crystal, symmetry, functional, E_form [eV/atom], experiment
KNa3Rh2O6, #12, DFT-r2SCAN, -1.35, -
C16H16O5S, #2, r2SCAN+rVV10, -0.25, -
C9H7N7, Pc, r2SCAN+rVV10, 0.10, -
C10H8Dy2N4O14S, #15, r2SCAN+rVV10, -1.20, -
LaHCl2, P63/mmc, r2SCAN+rVV10, -2.17, -
CeZnGeO, #129, DFT-r2SCAN, -1.77, -
Rb2SeO3, #150, DFT-r2SCAN, -1.58, "Rb2SeO3 (phase not stated): formation enthalpy = -973.17 kJ/mol (powder, 298.15 K, solution calorimetry)"
CrNi3Pt12, #123, DFT-r2SCAN, -0.15, -
Cu3Au2, #71, DFT-r2SCAN, -0.01, -
La5MgTe8, #82, r2SCAN+rVV10, -1.71, -
CdPd2F6, #2, DFT-r2SCAN, -1.68, -
BaMg2In4Ga, #166, DFT-r2SCAN, -0.23, -
Na5MnS4, #59, DFT-r2SCAN, -1.17, -
C7H5O2Cl (chlorobenzoic acid), #2, r2SCAN+rVV10, -0.33, -
Mo4Fe2N, #227, DFT-r2SCAN, -0.07, -
Na2Ni2NpSe4, #2, DFT-r2SCAN, -1.08, -
GdPSe3S, #2, r2SCAN+rVV10, -1.04, -
K6FeS4, #186, r2SCAN+rVV10, -1.19, -
Rb2Mg5Tl3, #139, DFT-r2SCAN, -0.10, -
GaIF, #2, r2SCAN+rVV10, -1.49, -
CdSnBi2, #225, r2SCAN+rVV10, 0.17, -
K3Ba2UTe6, C2/m, r2SCAN+rVV10, -1.47, -
Cs2NdInCl6, P21/c, r2SCAN+rVV10, -2.23, -
Rb3Hg2ZnF9, #164, DFT-r2SCAN, -2.39, -
Zr4Co3, #12, DFT-r2SCAN, -0.10, -
SrIr6SiAs3, #187, DFT-r2SCAN, -0.50, -
WMnIr6, #187, DFT-r2SCAN, -0.31, -
Zr4Cu3P8, #115, DFT-r2SCAN, -0.91, -
Y9Mg4Ru, P63/mmc, DFT-r2SCAN, -0.17, -
Li2Al2SeS3, #5, DFT-r2SCAN, -1.42, -
FrH5I2O6F4, #14, DFT-r2SCAN, -1.23, -
Ti2NiAl, P4/mmm, DFT-r2SCAN, -0.38, -